Within PBEsol on HSE06 geometries, zinc incorporated on the lanthanum sublattice in hexagonal La₂O₃ (No. 164) (charge +1, spin 1, about Cs symmetry, nucleus: La with 7 O at 2.34 to 2.80 Å, 2.76 Å from the atom with the most spin, mean of 2 alike) (remark: a lower, rearranged state exists; the isotropic part lacks core polarization) is found to have an isotropic ¹³⁹La hyperfine coupling a of -8.53 MHz and an axial ¹³⁹La hyperfine coupling b (A∥ = a + 2b) of 1.27 MHz. Within r2SCAN on HSE06 geometries, lanthanum incorporated on the zirconium sublattice neighboring lanthanum incorporated on the hafnium sublattice in ZrHfO₄ (No. 7) (polar orthorhombic phase, Hf and Zr in alternate (001) planes, charge -1, spin 1/2, about C1 symmetry, nucleus: La with 8 O at 2.22 to 3.00 Å, part of the defect, 6.36 Å from the atom with the most spin) (remark: this charge is never the stable one; the defect's images may have set the spin's place; the isotropic part lacks core polarization) is found to have an isotropic ¹³⁹La hyperfine coupling a of -0.56 MHz and an axial ¹³⁹La hyperfine coupling b (A∥ = a + 2b) of 0.18 MHz. Within HSE06, lanthanum incorporated on the hafnium sublattice neighboring lanthanum incorporated on the hafnium sublattice in zircon-type HfSiO₄ (charge 0, spin 1, about C1 symmetry, nucleus: La with 8 O at 2.26 to 2.48 Å, part of the defect, 4.83 Å from the atom with the most spin) (remark: the defect's images may have set the spin's place; the isotropic part lacks core polarization) is found to have an isotropic ¹³⁹La hyperfine coupling a of -2.21 MHz and an axial ¹³⁹La hyperfine coupling b (A∥ = a + 2b) of 19.7 MHz.